Calculated properties

| Crystal | Symmetry | Functional | Frequency of the lowest Γ-point optical mode (negative values denote imaginary frequencies) [cm^-1] |
|---|---|---|---|
| TaNb2N3 | P4/mmm | WC | 138.6 |